First-principles data

crystal & symmetry & method & strain at the best simple match to MgAl2O4(001) that keeps its symmetry [%] \\
\hline
tetragonal Fe$_5$Co$_4$Rh & P4/mmm & r²SCAN & 0.2 \\
MnNiZn & P4/mmm & r²SCAN & 5.5 \\